Simulation summary

amorphous 10:1:1 indium-gallium-zinc oxide, O atom (neighbours Ga at 1.85 Å (which has 4 O), In at 2.10 Å (6 O), In at 2.18 Å (6 O)), quenched, defect-free, sample ID 2, 1 eV broadening applied, energy calibrant: measured ZnO peak by r²SCAN with a full core hole (remark: not checked against measurements; a learned potential made the glass) => maximum cross-section σ_max of the 1st of 4 O K-edge absorption peaks 0.97 Mb, O K-edge absorption cross section at the 2nd of 4 peaks 0.95 Mb, photoabsorption cross-section σ at the 3rd of 4 O K-edge peaks 0.54 Mb, O K-edge XAS intensity at the top of peak 4 of 4 (as a cross section) 0.34 Mb
amorphous 1:3:6 indium-gallium-zinc oxide, O atom (neighbours Ga at 1.86 Å (which has 4 O), Zn at 1.96 Å (4 O), In at 2.15 Å (6 O); 2.49 Å from the defect) at an O vacancy (charge +2; the missing O was bonded to 1 Ga and 3 Zn; nearest metals Zn at 2.1 Å, Ga at 2.3 Å, Zn at 2.5 Å, Zn at 2.6 Å and Zn at 3.1 Å), smeared by 1 eV, energy axis anchored to the peak position measured for ZnO by r²SCAN with a full core hole (remark: not checked against measurements; a learned potential made the glass; includes a lasting rearrangement of the glass) => maximum cross-section σ_max of the 1st of 3 O K-edge absorption peaks 0.83 Mb, O K-edge absorption cross section at the 2nd of 3 peaks 0.96 Mb, photoabsorption cross-section σ at the 3rd of 3 O K-edge peaks 0.43 Mb